diffusion of C atoms along the Σ5 (310) symmetric tilt grain boundary ([001] tilt axis) in bcc Nb; r2SCAN meta-GGA (remark: this method missed its lab check); energy of substitutional C above the most favourable C configuration there 1.90 eV; E(C_i) − E(most stable C state there) 0.00 eV